First-principles data

r²SCAN on HSE06 geometries run on zinc-blende Si0.5Ge0.5, Si vacancy defect (v_Si), ordered alloy, spin-1/2 defect with charge +1, symmetry close to C_3v (remark: sensitive to the k-mesh) finished: net unpaired spin on all germanium atoms combined = 0.71 electrons, net unpaired spin on all silicon atoms combined = 0.29 electrons